When (V_O + N) near the interface of amorphous SiO2 with overlying monoclinic HfO2(001) (at a depth of 2.5 Å in monoclinic HfO2 from interface 1) is calculated with HISS (remark: one site in one model; the same calculation in HSE06 missed its lab check), the CTL (+2/-1) relative to the m-HfO2 VBM is 2.27 eV.